First-principles data

TmTlTe2 (R-3m, no. 166) was studied in r2SCAN+rVV10, where its average Tl vibrational frequency ω_av equals 43 cm⁻¹, its average Tm vibrational frequency ω_av equals 91 cm⁻¹ and its average Te vibrational frequency ω_av equals 97 cm⁻¹.

Ag2AlF5 (Immm) was studied in r2SCAN, where its average Ag vibrational frequency ω_av equals 89 cm⁻¹, its average Al vibrational frequency ω_av equals 449 cm⁻¹ and its average F vibrational frequency ω_av equals 305 cm⁻¹.

Within r2SCAN, GaInAu2O6 (C2/c, no. 15) is found to have an average Au vibrational frequency ω_av of 163 cm⁻¹, an average In vibrational frequency ω_av of 145 cm⁻¹, an average Ga vibrational frequency ω_av of 217 cm⁻¹ and an average O vibrational frequency ω_av of 466 cm⁻¹.

Within r2SCAN, Ru2YSi2 (I4/mmm, no. 139) is found to have an average Y vibrational frequency ω_av of 126 cm⁻¹, an average Ru vibrational frequency ω_av of 196 cm⁻¹ and an average Si vibrational frequency ω_av of 345 cm⁻¹.

FrCmCl4 (P-1, no. 2) was studied in r2SCAN+rVV10, where its average Fr vibrational frequency ω_av equals 44 cm⁻¹, its average phonon frequency of Cm equals 83 cm⁻¹ and its average Cl vibrational frequency ω_av equals 158 cm⁻¹.

Cs3NbSe4 (Pnma) was studied in r2SCAN+rVV10, where its average Cs vibrational frequency ω_av equals 56 cm⁻¹, its average Nb vibrational frequency ω_av equals 225 cm⁻¹ and its average Se vibrational frequency ω_av equals 119 cm⁻¹.

Ba2CaB6O12 (R-3) was studied in r2SCAN, where its average Ba vibrational frequency ω_av equals 96 cm⁻¹, its average Ca vibrational frequency ω_av equals 227 cm⁻¹, its average B vibrational frequency ω_av equals 908 cm⁻¹ and its average O vibrational frequency ω_av equals 515 cm⁻¹.

AgAsO4 (C2/c, no. 15) was studied in r2SCAN, where its average Ag vibrational frequency ω_av equals 196 cm⁻¹, its average As vibrational frequency ω_av equals 308 cm⁻¹ and its average O vibrational frequency ω_av equals 466 cm⁻¹.